First-principles data

α-quartz SiO₂(0001) slab terminated with 9.7 fluorine atoms per nm², etch step (*O)SiF3 + HF(g) + H2O(g) → *OH + H2O(g) + SiF4(g) (HF breaking the last Si-O back bond, with H2O as the proton's relay; once the site has reacted with 1 HF), 1.44 nm² cell | r2SCAN+rVV10 (remark: this method missed its lab check on barriers; a higher saddle may lie on the way; the saddle covers only a later part of the step) | activation barrier relative to the adsorbed reactants: 0.88 eV | relative TS energy (separated reactants = 0): 0.03 eV | effective barrier (largest energy rise from an earlier to a later state along the pathway, including desorption): 1.20 eV
H-terminated Si(111) with one H per top-layer Si atom, etch step (*Si)SiI3 + I(g) → *Si• + SiI4(g) (I• breaking the last Si-Si back bond), 1.15 nm² cell | r2SCAN+rVV10 (remark: this method missed its lab check on barriers; a lower path may exist; its electronic state is in doubt; semilocal DFT tends to lower or remove radicals' barriers) | activation barrier relative to the adsorbed state: 1.18 eV | activation energy of the reverse reaction, measured from the adsorbed products: 1.29 eV